Within r2SCAN molecular dynamics, the recoil ejection of O from the surface of reconstructed amorphous HfO2 with F (momentum imparted along the outward normal to O lying 2.49 Å below the uppermost atom and held to the surface by 2 O-Hf bonds, 1.19 nm² surface cell at 0 K) (remark: not checked against measurements; a learned potential made the glass) is found to have an estimated outward kinetic energy E_k retained by the oxygen atom after ejection by a recoil of 13.32 eV of 1.40 eV and an estimated outward kinetic energy E_k retained by the oxygen atom after ejection by a recoil of 14.51 eV of 2.72 eV.
Ca-site-substituted CaTiO3 in the perovskite structure (6 Pb per 8 f.u.) (orthorhombic Pmm2, single special quasirandom structure, stress-free, pseudocubic axes a ≤ b ≤ c) was studied in r2SCAN+rVV10 (remark: not checked against measurements; functionals give different forms of the perovskite cell; the cell is polar, so this may be a frozen ferroelectric's response; includes local shifts around the defects), where its ionic polarisation using formal charges equals 68.6 μC cm⁻².
An O atom (bonded to 3 In and 1 Zn; 3.52 Å from the defect) at interstitial H (charge -1; as a hydroxyl; nearest metals In at 2.4 Å, In at 2.7 Å, In at 2.8 Å, In at 2.8 Å and Zn at 3.2 Å) in amorphous In-Zn oxide (In:Zn = 5:1) was studied in r2SCAN (remark: such values missed their lab check; a learned potential made the glass; it may ionize in a larger cell; metals trap two of the electrons, and in HSE06 such forms are almost never as stable as charge +1; includes a lasting rearrangement of the glass), where its ¹⁷O quadrupole coupling constant (C_Q) equals 2.62 MHz and its electric-field-gradient (EFG) asymmetry η equals 0.59.
Within r2SCAN on r2SCAN+rVV10 geometries, a surface Zn atom (bonded to 3 O, and to F of the adsorbate; 2.6 Å below the adsorbate-free surface's top heavy atom) beside reacted HF (split into F (on Zn) and H (on O)) on fluorinated wurtzite ZnO(10-10), with 11.9 F per nm² (coverage 0.75 per nm²) (remark: the surface is metastable, as it has a lower form; other products may be lower) is found to have a ground-state Bader charge of Zn of 1.29 e and a net Bader charge of the core-ionized zinc atom, core-hole charge included of 1.89 e.
Within r2SCAN+rVV10, Ca/Mo co-doped tetragonal HfO2 (P42/nmc) with 3.12% Ca and 3.12% Mo on the cation sites (0 GPa, Hf30CaMoO64 quasirandom supercell, single configuration) is found to have a mean q_B(Ca) of 1.59 e, a mean q_B(Hf) of 2.74 e, a mean q_B(Mo) of 2.80 e and a mean q_B(O) of -1.35 e.
The ligand transfer F* + SiCl4 → Cl* + SiFCl3, which hands Cl to the added Zn atom (originally bonded to 5 F) on ZnF2(110) with an extra ZnF2 formula unit (1.65 nm² surface cell) was studied in HSE06-D3(BJ)//r2SCAN+rVV10 (remark: not checked against measurements; the product has a lower form), where its reaction energy from the separated reactants to the separated products equals -0.69 eV and its energy change on desorption of the gaseous product equals 0.77 eV.
A complex of titanium incorporated on the zirconium sublattice and fluorine incorporated on the oxygen sublattice (TiZr–FO) in monoclinic ZrO2 (P21/c) (charge -1, spin 1, on the O site with 3 Zr at a mean 2.09 Å, about C1 symmetry, nucleus: Zr with 7 O at 2.09 to 2.27 Å, 3.28 Å from the atom with the most spin) was studied in HSE06 (remark: hardly checked against measurements for such a metal; the isotropic part is numerically unsure by about 3 MHz; the isotropic part lacks core polarization), where its a_iso(⁹¹Zr) equals 1.55 MHz.
Technetium incorporated on the silicon sublattice (TcSi) in β-Si3N4 (P63/m) (total magnetic moment 1 μB for q = -2 and 0 μB for q = -3, metastable configuration at q = -2) was studied in r2SCAN (remark: one charge is never the lowest (negative U); such values missed their lab check), where its emission FWHM at 0 K for electron capture in charge state -2 equals 0.51 eV and its emission linewidth at 0 K for hole capture by the -3 charge state equals 0.50 eV.
Within HSE06-D3(BJ)//r2SCAN+rVV10, the reaction SbCl3(g) → SbCl2* + Cl* (dissociative adsorption; SbCl2 goes to the Si rest atom and Cl to the Si adatom) at an adatom and the nearest rest atom (bare Si and bare Si) on clean silicon (111) surface with a 2×2 array of adatoms (1.54 nm² surface cell) (remark: not checked against measurements) is found to have an adsorption energy before reaction (negative if bound) of -1.03 eV and an energy of the product at the best site found, relative to the separated reactants of -3.10 eV.
Within HSE06-D3(BJ)//r2SCAN+rVV10, the etch step (*Ge)2GeH2 → the surface without it + GeH2(g) (GeH2 leaving; once the site has reacted with 1 H2) on (2×1)-reconstructed Ge(100) surface with each dimer atom capped by a single H (1.28 nm² surface cell) (remark: r2SCAN+rVV10 missed its lab check on desorption) is found to have a ΔE_r (final state: separated products) of 4.15 eV.
Within HSE06 on r2SCAN geometries, an O atom (bonded to 2 Ga and 1 Zn; 2.42 Å from the defect) at interstitial H (charge -1; as H on metal; nearest metals Ga at 1.6 Å, Ga at 2.0 Å, Ga at 2.9 Å, In at 3.0 Å and Zn at 3.3 Å) in a-In–Ga–Zn–O with cation ratio In:Ga:Zn = 1:3:6 (remark: such values missed their lab check; a learned potential made the glass; usually not the lowest form at this charge) is found to have a ¹⁷O quadrupole coupling constant (C_Q) of 5.84 MHz.
Within HSE06 on r2SCAN geometries, a Ga atom (bonded to 4 O at 1.85 to 1.92 Å) in amorphous oxide of Ga and Zn in the atomic ratio 5:1 (melt-quench model no. 8, without defects) (remark: such values missed their lab check; a learned potential made the glass) is found to have a nuclear quadrupole coupling constant C_Q of ⁷¹Ga of 10.2 MHz.
Randomly placed Zn atoms on Ru sites in RuAl (Pm-3m) (2.8 per 100 lattice sites, or 6% of the Ru sites, atoms at rest, averaged over directions) was studied in r2SCAN + Kubo-Greenwood on PBEsol geometries, where its residual resistivity ρ_0 equals 16.8 uOhm cm and its ρ_res/c (c = defect concentration) equals 5.9 μΩ cm per % of sites.
Within PBEsol on HSE06 geometries, a complex of nitrogen incorporated on the oxygen sublattice and gallium incorporated on the aluminum sublattice (NO–GaAl) in sapphire (Al2O3) (charge +2, spin 1/2, about C1 symmetry, nucleus: Al with 6 O at 1.84 to 2.04 Å, 2.88 Å from the atom with the most spin) (remark: the isotropic part lacks core polarization) is found to have a ²⁷Al isotropic hyperfine coupling constant of 16.9 MHz and a ²⁷Al anisotropic hyperfine constant b (A∥ = a + 2b) of 2.23 MHz.
Vacancy-mediated migration of beryllium in TiAlN2 (I41/amd) (ordered alloy, substitutional on the N site, paired with a N vacancy) was studied in r2SCAN (remark: this method missed its lab check), where its activation energy of diffusion at a fixed vacancy concentration equals 1.79 eV.
Fluorine incorporated on the oxygen sublattice (FO) in rhombohedral perovskite LaAlO3 (each chemical potential set to the energy per atom of the pure element) was studied in HSE06 (remark: not checked against measurements), where its formation energy for E_F in the middle of the band gap equals -0.79 eV, its lowest-formation-energy charge state at midgap equals 1 e and its formation energy E_f of the defect with charge +1 for a Fermi level at the top of the valence band equals -3.53 eV.
Within PBEsol, Ti-substituted Pca2₁ Hf0.5Zr0.5O2, 12.5% of cation sites ((111) epitaxial film, biaxial strain of +2%, alloy modelled by one Hf14Zr14Ti4O64 SQS, spatially uniform switching by oxygen transit through the metal planes, via Pbcm) (remark: the same calculation in r2SCAN+rVV10 missed its lab check; real films switch at far lower fields) is found to have a forward intrinsic coercive field (maximum-slope estimate from the switching path) of 13.4 MV/cm and an intrinsic coercive field from the maximum slope of the switching path, backward of 14.7 MV/cm.
Within r2SCAN, beryllium incorporated on the silicon sublattice (BeSi) in CoSi2 (Fm-3m) is found to have a q_Bader(Be) of 1.55 e, a local magnetic moment on Be of 0 μ_B, a relaxation volume of -1.8 Å3, a closest Be-Co contact of 2.31 Å and a closest Be-Si contact of 2.62 Å.
Within rev-vdW-DF2, a 3-atom Fe nanocluster on a single-layer 1T-SnS2 nanosheet (lowest-energy configuration found, surface reaction allowed) (remark: the same calculation in r2SCAN+rVV10 missed its lab check; an atom lies within the surface; it reacts with the surface, and a lower structure may well be missing) is found to have an energy gain per atom on clustering of isolated adatoms (positive if clustering is favorable) of 0.48 eV, an E_form per atom (vs. bulk metal) of 0.40 eV and an E_b/n relative to isolated gas-phase atoms (positive = bound) of 4.64 eV.
the homogeneous gas reaction in which SnH3(CH3) and SiH4 swap ligands to yield SnH4 and SiH3CH3 was studied in CCSD(T)//ωB97X-D3(BJ) (remark: not checked against measurements), where its ΔH_rxn at 298 K equals -12.4 kJ mol⁻¹.
Within rev-vdW-DF2, CH3Cl adsorbed on Al/Cu-terminated θ-CuAl2(101) (remark: this method missed its lab check) is found to have a binding energy to the surface (negative if bound) of -0.29 eV and a formation energy relative to CH4(g), HCl(g) and H2(g) of 0.55 eV.
Within HSE06 on r2SCAN geometries, a Ga atom (bonded to 4 O; to 5 O without the defect; 2.25 Å from the defect) at an O vacancy (charge +2; the missing O was bonded to 3 Ga; nearest metals Ga at 2.3 Å, Ga at 2.4 Å, Ga at 2.7 Å, Zn at 2.9 Å and Ga at 3.1 Å) in amorphous oxide of Ga and Zn in the atomic ratio 2:1 (remark: such values missed their lab check; a learned potential made the glass; includes a lasting rearrangement of the glass) is found to have a nuclear quadrupole coupling constant C_Q of ⁷¹Ga of -21.8 MHz.
Within r2SCAN + transition-state theory, interstitial H in amorphous In-Mg oxide (In:Mg = 5:1) (145-atom sample no. 5) (remark: a learned potential made the glass; the activation energy is too high, to judge by measurements on In-Ga-Zn oxides) is found to have a log10 D (cm²/s) at 100 °C, q = +1 of -14.5, a log10 D (cm²/s) at 200 °C, q = +1 of -11.8, a log10 D (cm²/s) at 300 °C, q = +1 of -10.0 and a log10 D (cm²/s) at 400 °C, q = +1 of -8.9.
Within a mean-field microkinetic model on RPBE//rev-vdW-DF2 (worse than guessing on published processes), iridium thermal ALD on Ir(100) with [Ir(η⁵-C5H4Me)(η⁴-1,3-C6H8)] as the metal source and HCOOH as the counter-reactant (doses: 10 Pa for 2 s then 100 Pa for 10 s, with 5 s purges, chd: 1,3-cyclohexadiene) (remark: this model missed its lab check; the precursor already loosens a ligand as it lands; the model has no sink for the precursor's carbon, so any that stays limits growth; no growth of Ir, with solid C favoured; that may be false, as this functional puts deposition too far uphill) is found to have a net GPC (Ir, 200 °C) of 0.00 atoms/nm².